Calculated properties

* BaCuPS4 in I-4, neutral P vacancy, 28-atom cell: hybrid DFT (HSE06) calculated widest band gap in the vicinity of the Fermi level 2.220 eV, calculated energy gap between occupied and unoccupied states 0.393 eV, net spin magnetic moment per cell 1 Bohr magnetons, maximum site-projected spin moment 0.328 Bohr magnetons
* V₆PtGa in Pm3̄, neutral platinum monovacancy (v_Pt), 32-atom supercell, referenced to the pure elements: MS-PBEl (remark: doubtful: it includes the strain energy of another functional's geometry) E_f 5.48 eV
* B20 CoSi: PBEsol+DMFT highest long-lived on-site d-electron moment in the paramagnetic (PM) phase 0.048 Bohr magnetons, max. instantaneous d moment 1.314 Bohr magnetons, ratio of the quasiparticle effective mass to the band mass 1.276
* Sr₃NBi in P6₃/mmc, phosphorus replacing nitrogen (P_N), 1 in every 6 substituted: SevenNet-0 (machine-learned potential) substitution energy E_sub 0.16 eV